In5Ga2As2Sb5 (space group R3m, No. 160), neutral missing Sb atom (site 2 of 5), 42-atom cell, μ_i = μ_i(pure element) by DFT (r2SCAN) => E_form 2.81 eV
Na3TeH (space group Pm-3m, No. 221), neutral Cu in an interstitial position, 40-atom cell, μ_i = μ_i(pure element) by r2SCAN+rVV10 (remark: doubtful) => E_form 3.27 eV
bowieite (Rh2S3), O on the S site (site 1 of 2), 1 in every 24 substituted by DFT (r2SCAN) => a-axis lattice constant 8.498 Å, length of lattice vector b 5.971 Å, unit-cell parameter c 6.119 Å, average distance from the impurity site to the 4 nearest atoms 2.292 Å, relative change in mean atomic volume -1.464 %
Ti2WNi (space group Fm-3m, No. 225), Mo on the Ti site, 1 in every 16 substituted by r2SCAN+SOC (remark: doubtful: it includes the strain energy of another functional's geometry) => substitutional energy 0.46 eV